Formula  Case  Functional  Remark  Result
acac* + H$_2$O$_2$* → Hacac* + OOH* on Cu(111)  Hacac: acetylacetone (enol), acac: acetylacetonate  rev-vdW-DF2  -  d$_{TS}$(O-H), breaking bond 1.40 angstrom; O···H distance in the TS geometry (bond making) 1.10 angstrom; TS imaginary mode frequency with a frozen slab (absolute value) 103 cm^-1; transition-state net Bader charge of the adsorbate -0.70 e; ZPE difference between transition state and initial state -0.04 eV
reaction Hhfac* → hfac* + H* on Al/Cu-terminated η2-CuAl(001) (axes b < c < a)  Hhfac: hexafluoroacetylacetone (enol), hfac: hexafluoroacetylacetonate  rev-vdW-DF2  the surface itself rearranges  d$_{TS}$(O-H), breaking bond 1.35 angstrom; TS imaginary mode frequency with a frozen slab (absolute value) 1052 cm^-1; transition-state net Bader charge of the adsorbate -2.36 e; ZPE difference between transition state and initial state -0.20 eV
reaction of adsorbed 1-dimethylamino-2-propoxide with CH$_3$CH$_2$OH* to form adsorbed 1-dimethylamino-2-propanol and CH$_3$CH$_2$O* on Ni(111)  Hdmap: 1-dimethylamino-2-propanol, dmap: 1-dimethylamino-2-propoxide  rev-vdW-DF2  the saddle has no imaginary mode on a rigid slab  d$_{TS}$(O-H), breaking bond 1.45 angstrom; O···H distance in the TS geometry (bond making) 1.05 angstrom; transition-state net Bader charge of the adsorbate -0.48 e; ZPE difference between transition state and initial state -0.05 eV
bond scission of adsorbed CH$_3$CHOH that gives CH$_3$CHO* and H* on platinum (111)  -  rev-vdW-DF2  -  d$_{TS}$(O-H), breaking bond 1.24 angstrom; TS imaginary mode frequency with a frozen slab (absolute value) 634 cm^-1; transition-state net Bader charge of the adsorbate 0.48 e; ZPE difference between transition state and initial state -0.20 eV
H$_2$O* → OH* + H* reaction on toluene-precovered (1.1 toluene/nm²) Mo(110)  slab area 1.75 × 10⁻¹⁴ cm² per cell  rev-vdW-DF2  -  d$_{TS}$(O-H), breaking bond 1.19 angstrom; TS imaginary mode frequency with a frozen slab (absolute value) 1153 cm^-1; transition-state net Bader charge of the adsorbate -0.39 e; ZPE difference between transition state and initial state -0.18 eV
surface reaction H$_2$O(ads) + O(ads) → 2 OH(ads) on Rh(100)  -  rev-vdW-DF2  the saddle is mainly another motion than the bond's breaking  d$_{TS}$(O-H), breaking bond 1.03 angstrom; H···O distance in the TS geometry (bond making) 1.56 angstrom; TS imaginary mode frequency with a frozen slab (absolute value) 78 cm^-1; transition-state net Bader charge of the adsorbate -0.76 e; ZPE difference between transition state and initial state 0.02 eV
OH* → H* + O* on Co/Si-terminated CoSi$_2$(110)  -  rev-vdW-DF2  -  d$_{TS}$(O-H), breaking bond 1.30 angstrom; TS imaginary mode frequency with a frozen slab (absolute value) 1501 cm^-1; transition-state net Bader charge of the adsorbate -1.21 e; ZPE difference between transition state and initial state -0.16 eV
Ir(111) surface step CH$_3$CH$_2$OH(a) → CH$_3$CH$_2$O(a) + H(a) (1.9 MeCp/nm² preadsorbed)  slab area 1.61 × 10⁻¹⁴ cm² per cell  rev-vdW-DF2  -  d$_{TS}$(O-H), breaking bond 1.43 angstrom; TS imaginary mode frequency with a frozen slab (absolute value) 919 cm^-1; transition-state net Bader charge of the adsorbate -0.25 e; ZPE difference between transition state and initial state -0.20 eV